Simulation summary

compound  symmetry  case  method  ionisation energy [eV]
ZrO2  P4_2/nmc, no. 137  (100) facet, slab thickness = 5.4 Å  r2SCAN+rVV10  5.20